When a (11-20)-oriented surface of TaCoNiSi3 (#160) (5.8 Å film) is calculated with SOGGA, the DOS within ~0.2 eV of EF is 0.445 states/eV per atom.
We ran hybrid DFT (HSE06) on a (101)-oriented surface of TiTa2Ru5Al2 (#123) (12.1 Å film) and found that its DOS within ~0.2 eV of EF is 0.321 states/eV per atom.